compound & space group & theory & remark & energy of mixing ΔE$_{mix}$ (reference states: BiNbO$_4$ and YNbO$_4$, both in space group I41/a) [meV atom⁻¹] \\
\hline
YBiNb$_2$O$_8$ & I$\bar{4}$ & rSCAN & doubtful: it includes the strain energy of another functional's geometry & 3.263 \\